In2PSb (Pmn21) by PBE -> bulk modulus B 46 GPa
Ga4Sb3P (P-43m) by PET-MAD-S 1.6 (machine-learned potential) -> bulk modulus B 54 GPa
rhombohedral LiNbO3 (R3c) by MACE-MPA-0+D3(BJ) (machine-learned potential) -> bulk modulus B 103 GPa; vs experiment: bulk modulus 112 GPa
MgCd2ZnSe4 (I-4) by MACE-MPA-0 (machine-learned potential) -> bulk modulus B 44 GPa
Ru3Rh (Pm-3m) by PBEsol -> bulk modulus B 334 GPa
Mn2SeSO8 (Amm2) by CHGNet 0.3.0 (machine-learned potential) -> bulk modulus B 41 GPa
CsRbCd2F6 (Fm-3m) by PET-MAD-S 1.6 (machine-learned potential) -> bulk modulus B 63 GPa
β-Al2TiO5 (Cmcm) by PBEsol -> bulk modulus B 194 GPa